{"formula": "rhombohedral intermetallic Ca2Mg3Zn", "sg": "R-3m, No. 166", "case": "Au substituting for Zn, 1 in 4", "xc": "PET-MAD-S 1.6 (machine-learned potential)", "energy of substitution [eV]": -1.05}
{"formula": "orthorhombic HfWSi (hafnium tungsten silicide)", "sg": "Pnma, No. 62", "case": "Ni substituting for W, 1 in 8", "xc": "PET-OMat-S (machine-learned potential)", "energy of substitution [eV]": 0.17}